First-principles data

Cs2MoF5 (cesium molybdenum fluoride) in P4/mmm, under biaxial strain of +0.75% in the (001) plane / r2SCAN (remark: not the ground state) / maximum local spin moment: 1.948 μB / strain energy Es: 0.294 meV/atom / average of the two in-plane principal stresses (tension taken as positive): 0.271 GPa
V-Al compound V5Al in Cmmm / PBEsol / electronic density of states near the Fermi level (within about 0.2 eV): 0.978 states/eV per atom / Hill-averaged shear modulus GH: 63.76 GPa / VRH Young's modulus: 170.9 GPa / Voigt-Reuss-Hill Poisson ratio ν_VRH: 0.340 / isotropic aggregate VP: 6.701 km/s / speed of sound (shear waves, polycrystal): 3.298 km/s